Computed values

Q: What does r²SCAN give for Hf₃RuGa₃ intermetallic (space group Cmcm)?
A: The 450 nm reflectance is 44 %, the 550 nm reflectance is 50 %, the 633 nm reflectance is 55 % and the 650 nm reflectance is 55 %.

Task: estimate the r²SCAN result for Sc₄Mg₃Zr intermetallic (space group P4/mmm).
Answer: 450 nm reflectance 52 %, 550 nm reflectance 54 %, 633 nm reflectance 56 % and 650 nm reflectance 58 %

Task: estimate the r²SCAN result for Gd5Mg3 (space group P4/mmm).
Answer: 450 nm reflectance 51 %, 550 nm reflectance 55 %, 633 nm reflectance 55 % and 650 nm reflectance 55 %

Q: What does r²SCAN give for Zr₃NiRh₂Ga₃ intermetallic (space group P6̄2m)?
A: The 450 nm reflectance is 53 %, the 550 nm reflectance is 54 %, the 633 nm reflectance is 55 % and the 650 nm reflectance is 54 %.

Task: estimate the r²SCAN result for Ca₄Mg₃Zn intermetallic (space group P4/mmm).
Answer: 450 nm reflectance 57 %, 550 nm reflectance 59 %, 633 nm reflectance 60 % and 650 nm reflectance 61 %

Task: estimate the r²SCAN result for the platinum silver boride Pt₃AgB (space group C2/m).
Answer: 450 nm reflectance 48 %, 550 nm reflectance 57 %, 633 nm reflectance 62 % and 650 nm reflectance 62 %

Task: estimate the r²SCAN result for BaAgSn₂ intermetallic (space group Cmcm).
Answer: 450 nm reflectance 44 %, 550 nm reflectance 48 %, 633 nm reflectance 47 % and 650 nm reflectance 46 %

Q: What does r²SCAN give for SrIn₂Sn₆ intermetallic (space group Cmmm)?
A: The 450 nm reflectance is 77 %, the 550 nm reflectance is 79 %, the 633 nm reflectance is 78 % and the 650 nm reflectance is 78 %.